{"formula": "decomposition of surface-bound CH4 to surface-bound CH3 and H on Mo(321) with 5.4 coadsorbed C atoms per nm²", "case": "supercell area of 1.11 nm²", "xc": "harmonic transition-state theory on rev-vdW-DF2", "remark": "this method missed its lab check on clean surfaces' barriers; the surface itself rearranges; the layer rearranges into a lower form than its reference; the layer has a lower arrangement that the search missed; counts from the reactant's rearranged layer", "log10 of the forward rate coefficient in s⁻¹ at 200 °C": 9.4, "log10 of the forward rate coefficient in s⁻¹ at 300 °C": 10.0, "log10 of the forward rate coefficient in s⁻¹ at 400 °C": 10.4, "common logarithm of the rate constant of the back reaction in s⁻¹ per site, at 300 °C and unit coverages": -0.7}